First-principles data

Within r²SCAN+U, α-MnMoO4-type chromium vanadate is found to have a formation energy of -2.35 eV/atom.
Within r²SCAN+rVV10, Ba4Zr3S10 in #139 is found to have a formation energy of -2.19 eV/atom.